r²SCAN+D4 predicts that the (11-20) face of GaBNP (space group #156) (7.9 Å thick film) (remark: doubtful: it includes the strain energy of another functional's geometry) has a surface formation energy of 1.31 J/m^2.
MS-B86bl gives LaNiZn (space group #189) an atomic volume of 19.6 Å³/atom.
PBEsol gives SrZnGa2 (space group #63) a DOS within ~0.2 eV of E_F of 0.365 states/eV per atom.
PBEsol predicts that the (0 0 1) face of Ta2Cr (space group #139) (4.8 Å thick film) has a surface formation energy of 2.87 J/m^2.
r2SCAN gives Na substituting for Li in LiCd2GaSe4 (space group I-4) (1 in 4) a substitution energy E_sub of 0.52 eV.
HSE06 predicts that Hf_Zr in ZrIrIn5 (space group #123) (1 out of 4) has a DOS within ~0.4 eV of E_F of 0.347 states/eV per atom.
r²SCAN+rVV10 predicts that Ge_Al in NiAl2O4 spinel (1 out of 16) (remark: doubtful: the cells may be in different spin or electronic states, so their differences needn't come from the stated change) has a DOS within ~0.4 eV of E_F of 0.131 states/eV per atom and a max. atomic spin moment m_s of 1.635 μ_B.
r²SCAN+rVV10 gives Ta_Fe in hcp Fe (space group #194) (1 out of 36) (remark: doubtful: it includes the strain energy of another functional's geometry) a substitution energy E_sub of -15.45 eV.
vdW-DF2 predicts that the (0 0 1) face of MnCo2 (space group #63) (7.8 Å thick film) (remark: doubtful) has a work function φ of 5.41 eV.
HISS predicts that the (0 1 0) face of CaZr5N6 (space group #12) (9.7 Å thick film) has a work function φ of 2.50 eV.
PBEsol gives K2HfHF5 (space group Amm2) an average electron effective mass of 1.66 mₑ.
HSE12s predicts that Ta3W3C2N4 (space group P3m1) has a DOS within ~0.4 eV of E_F of 0.136 states/eV per atom.